tetragonal GaCuSiSe<sub>4</sub> (space group I-4) was studied in HSE06 with spin-orbit coupling, where its excess of the least direct gap over the band gap by HSE06 with spin-orbit coupling equals 0.00 eV and its narrowing of HSE06's band gap by spin-orbit coupling equals 0.10 eV.